{"formula": "PtCl2(CO)2 on Si-terminated PtSi(011) (cell axes b < a < c) pre-covered with 5.7 Cl/nm²", "case": "lateral cell area: 1.58 nm²", "xc": "r²SCAN+rVV10//rev-vdW-DF2", "remark": "a rough estimate, and no saddle; the path's top lies elsewhere", "penetration barrier through the adlayer, relative to the gas-phase molecule [eV]": 0.53}